At the r²SCAN level, Ba₃O₉Sc₄ (R-3) shows a density of 5.30 g/cm³, an energy above competing phases of -15 meV/atom and a cohesive energy of 6.51 eV/atom.

According to r²SCAN, H|Ge5|H with 5×10¹² electrons per cm² has a Stark shift of the gap of -57 meV.

According to r2SCAN+rVV10, LiO₆TaW (R3) has a formation energy of -2.69 eV/atom.

At the GGA-PBE level, the (100) surface of Ba₂Bi₃La₂ (I2₁3) (alt. termination) shows a surface energy of 0.57 J/m2.